Computed values

- TaN (space group No. 187), bound H–vacancy pair, with the vacancy on the Ta site,: r²SCAN+rVV10 on rescaled r²SCAN geometries (remark: not checked against measurements) base-10 logarithm of the number of vacancies per host atom needed to bind half of the hydrogen atoms at 100 °C -19.1, base-10 logarithm of the number of vacancies per host atom needed to bind half of the hydrogen atoms at 400 °C -10.9, base-10 logarithm of the number of vacancies per host atom needed to bind half of the hydrogen atoms at 800 °C -7.1
- NbC (space group Fm-3m), H trapped at a vacancy of C: r2SCAN (remark: not checked against measurements) base-10 logarithm of the number of vacancies per host atom needed to bind half of the hydrogen atoms at 100 °C -28.3, base-10 logarithm of the number of vacancies per host atom needed to bind half of the hydrogen atoms at 400 °C -15.6, base-10 logarithm of the number of vacancies per host atom needed to bind half of the hydrogen atoms at 800 °C -9.9
- NbAl3 (space group I4/mmm), H trapped at a vacancy of Nb: r2SCAN (remark: not checked against measurements) base-10 logarithm of the number of vacancies per host atom needed to bind half of the hydrogen atoms at 100 °C -4.0, base-10 logarithm of the number of vacancies per host atom needed to bind half of the hydrogen atoms at 400 °C -2.6, base-10 logarithm of the number of vacancies per host atom needed to bind half of the hydrogen atoms at 800 °C -1.9
- W (space group No. 229), H–vacancy complex: r²SCAN+rVV10 on rescaled r²SCAN geometries (remark: not checked against measurements; it has a very soft mode at the vacancy, so its vibrations are rough) base-10 logarithm of the number of vacancies per host atom needed to bind half of the hydrogen atoms at 100 °C -20.0, base-10 logarithm of the number of vacancies per host atom needed to bind half of the hydrogen atoms at 400 °C -11.5, base-10 logarithm of the number of vacancies per host atom needed to bind half of the hydrogen atoms at 800 °C -7.7
- Nb (space group No. 229), H–vacancy complex: r2SCAN (remark: not checked against measurements) base-10 logarithm of the number of vacancies per host atom needed to bind half of the hydrogen atoms at 100 °C -5.6, base-10 logarithm of the number of vacancies per host atom needed to bind half of the hydrogen atoms at 400 °C -3.3, base-10 logarithm of the number of vacancies per host atom needed to bind half of the hydrogen atoms at 800 °C -2.3
- Ti2AlN (space group No. 194), bound H–vacancy pair, with the vacancy on the Al site,: PBEsol on rescaled r²SCAN geometries (remark: not checked against measurements) base-10 logarithm of the number of vacancies per host atom needed to bind half of the hydrogen atoms at 100 °C -15.1, base-10 logarithm of the number of vacancies per host atom needed to bind half of the hydrogen atoms at 400 °C -8.5, base-10 logarithm of the number of vacancies per host atom needed to bind half of the hydrogen atoms at 800 °C -5.4